Simulation summary

r²SCAN gives the neutral indium vacancy in CaPtIn$_{2}$ [Cmcm] a net magnetic moment of the vacancy supercell relative to the pristine supercell of 0.00 μB.
r²SCAN gives a neutral N vacancy in ZrMo3N6 [P63/mcm] a net magnetic moment of the vacancy supercell relative to the pristine supercell of 0.00 μB.
r²SCAN predicts that a neutral Si vacancy in pyrochlore Sc2Si2O7 [Fd-3m] has a net magnetic moment of the vacancy supercell relative to the pristine supercell of 0.00 μB.
r²SCAN+rVV10 gives the neutral selenium vacancy in Lu$_{2}$ZnSe$_{4}$ [P6$_{3}$mc] a net magnetic moment of the vacancy supercell relative to the pristine supercell of 0.00 μB.
r²SCAN+rVV10 predicts that the neutral cadmium vacancy in TlCuMgCdS$_{4}$ [I$\bar{4}$] has a net magnetic moment of the vacancy supercell relative to the pristine supercell of 0.00 μB.
r²SCAN+rVV10 predicts that a neutral O vacancy in FeInTeO6 [P321] has a net magnetic moment of the vacancy supercell relative to the pristine supercell of 0.00 μB.
r²SCAN gives a neutral S vacancy in Nd2CuInS5 [Pnma] (remark: 4f moments left out) a net magnetic moment of the vacancy supercell relative to the pristine supercell of 0.00 μB.
r²SCAN predicts that the neutral gadolinium vacancy in Gd(OH)Se [P2$_{1}$/m] has a net magnetic moment of the vacancy supercell relative to the pristine supercell of 8 μB.
r²SCAN predicts that the neutral nitrogen vacancy in CaHf$_{4}$N$_{6}$ [P2/m] has a net magnetic moment of the vacancy supercell relative to the pristine supercell of 0.00 μB.
r²SCAN+U predicts that the neutral oxygen vacancy in CoGeTeO$_{6}$ [Cm] has a net magnetic moment of the vacancy supercell relative to the pristine supercell of 0.00 μB.
r²SCAN gives the neutral bismuth vacancy in Th$_{5}$Ag$_{2}$Bi [I4/mcm] a net magnetic moment of the vacancy supercell relative to the pristine supercell of 0.00 μB.
r²SCAN gives the neutral nitrogen vacancy in BeTiN$_{2}$ [Pnma] a net magnetic moment of the vacancy supercell relative to the pristine supercell of 0.79 μB.
r²SCAN gives the neutral scandium vacancy in Sc$_{3}$Hf$_{6}$Co$_{8}$ [P4/m] a net magnetic moment of the vacancy supercell relative to the pristine supercell of -1.76 μB.
r²SCAN gives the neutral niobium vacancy in tetragonal Nb$_{5}$Ge$_{3}$ a net magnetic moment of the vacancy supercell relative to the pristine supercell of 0.00 μB.
r²SCAN predicts that the neutral oxygen vacancy in BeScAlO$_{4}$ [Pnma] has a net magnetic moment of the vacancy supercell relative to the pristine supercell of 0.00 μB.
r²SCAN+rVV10 predicts that the neutral tungsten vacancy in WS$_{4}$ [C2/c] has a net magnetic moment of the vacancy supercell relative to the pristine supercell of 0.00 μB.
r²SCAN gives the neutral oxygen vacancy in Ga$_{2}$VO$_{4}$(AsO$_{4}$) [Amm2] a net magnetic moment of the vacancy supercell relative to the pristine supercell of 0.00 μB.
r²SCAN predicts that the neutral cobalt vacancy in Co$_{3}$Ni$_{4}$Ga$_{5}$ [P$\bar{3}$m1] has a net magnetic moment of the vacancy supercell relative to the pristine supercell of -1.05 μB.
r²SCAN+rVV10 gives a neutral Se vacancy in Sr5TeSe4 [R-3m] a net magnetic moment of the vacancy supercell relative to the pristine supercell of 0.00 μB.
r²SCAN predicts that the neutral hafnium vacancy in Sc$_{18}$Hf$_{4}$Zn$_{41}$ [P1] has a net magnetic moment of the vacancy supercell relative to the pristine supercell of 0.98 μB.
r²SCAN predicts that a neutral N vacancy in MnU4N8 [I4/mmm] has a net magnetic moment of the vacancy supercell relative to the pristine supercell of 3.44 μB.
r²SCAN predicts that the neutral indium vacancy in In$_{2}$Ti$_{6}$N$_{7}$ [P6$_{3}$/mmc] has a net magnetic moment of the vacancy supercell relative to the pristine supercell of 0.00 μB.
r²SCAN predicts that the neutral nitrogen vacancy in Hf$_{2}$IrN$_{2}$ [I4/mmm] has a net magnetic moment of the vacancy supercell relative to the pristine supercell of 0.00 μB.
r²SCAN gives the neutral nitrogen vacancy in Mg$_{2}$ZnBN$_{3}$ [P6$_{3}$/mmc] a net magnetic moment of the vacancy supercell relative to the pristine supercell of 0.58 μB.
r²SCAN+rVV10 gives the neutral silver vacancy in La$_{3}$AgSb$_{2}$Te$_{2}$ [Cc] a net magnetic moment of the vacancy supercell relative to the pristine supercell of 0.00 μB.
r²SCAN predicts that a neutral O vacancy in Ag3PbZn2O6 [C2/m] has a net magnetic moment of the vacancy supercell relative to the pristine supercell of 0.00 μB.
r²SCAN predicts that the neutral silicon vacancy in V$_{2}$SiO$_{4}$ [Imma] has a net magnetic moment of the vacancy supercell relative to the pristine supercell of 0.29 μB.
r²SCAN+U gives a neutral V vacancy in LiMg4AlV4O10 [P21/m] a net magnetic moment of the vacancy supercell relative to the pristine supercell of 1.51 μB.
r²SCAN predicts that the neutral carbon vacancy in V$_{4}$GaC$_{3}$ [P6$_{3}$/mmc] has a net magnetic moment of the vacancy supercell relative to the pristine supercell of 0.00 μB.
r²SCAN+U predicts that the neutral oxygen vacancy in Magnéli phase Ti$_{6}$O$_{11}$ [P$\bar{1}$] has a net magnetic moment of the vacancy supercell relative to the pristine supercell of 2 μB.
r²SCAN gives the neutral oxygen vacancy in CaCu$_{5}$V$_{2}$O$_{12}$ [Pn$\bar{3}$] a net magnetic moment of the vacancy supercell relative to the pristine supercell of -2 μB.
r²SCAN+rVV10 predicts that the neutral tellurium vacancy in Ba$_{4}$SiTe$_{2}$ [I$\bar{4}$2d] has a net magnetic moment of the vacancy supercell relative to the pristine supercell of 0.00 μB.